Computed values

WMo2ReS8 (P3m1, #156), (0001)-plane biaxial strain: -1% / PBE+D3(BJ) / density of states within about 0.4 eV of the Fermi level: 0.246 states/eV per atom / largest spin moment on one atom: 0.000 μB / energy relative to the unstrained cell: 2.275 meV/atom / mean in-plane stress, positive in tension: -2.115 GPa
Ge3Si5C4 (P3m1), at 1.5 GPa / LDA / density of states within about 0.4 eV of the Fermi level: 0.233 states/eV per atom
HfTi2VO8 (Cmmm), -0.8% biaxial strain in the (010) plane / LDA (remark: doubtful: the average over energy may be far from the value at the Fermi level itself, and can even change the other way) / density of states within about 0.4 eV of the Fermi level: 0.291 states/eV per atom / spin polarisation near the Fermi level: 73.43 %
As2AlB3N6 (P3m1, #156) / LDA / density of states within about 0.4 eV of the Fermi level: 0.178 states/eV per atom
Hf3Nb2O10 (I4/mmm, #139), (001)-plane biaxial strain: -2.4% / r2SCAN+rVV10 (remark: doubtful: the average over energy may be far from the value at the Fermi level itself, and can even change the other way) / density of states within about 0.4 eV of the Fermi level: 0.536 states/eV per atom
Co2Pt3Si10 (I4/mmm, #139), ε_biax = +2.4% in the (001) plane, all other strains zero / PBEsol / density of states within about 0.4 eV of the Fermi level: 0.203 states/eV per atom / energy relative to the unstrained cell: 17.19 meV/atom / mean in-plane stress, positive in tension: 7.490 GPa
VSn2 (Fddd, #70), uniaxial [010] strain of +0.8% / PBEsol / density of states within about 0.4 eV of the Fermi level: 0.694 states/eV per atom / energy relative to the unstrained cell: 0.601 meV/atom / uniaxial stress, positive in tension: 1.174 GPa
Ge5C7 (P3m1, #156), under an applied pressure of 1 GPa / r2SCAN+rVV10 / density of states within about 0.4 eV of the Fermi level: 0.138 states/eV per atom
SrMg2 (P63/mmc, #194) / LDA / density of states within about 0.4 eV of the Fermi level: 0.736 states/eV per atom
Cd3S2Se (P2/m) / PBE+SOC / density of states within about 0.4 eV of the Fermi level: 0.084 states/eV per atom
ordered WGe0.5Si1.5 (C2/m, #12) / RPBE / density of states within about 0.4 eV of the Fermi level: 0.158 states/eV per atom
Y3Pd4 (R-3, #148), uniaxial [0001] strain of +4.5% / LAK / density of states within about 0.4 eV of the Fermi level: 0.501 states/eV per atom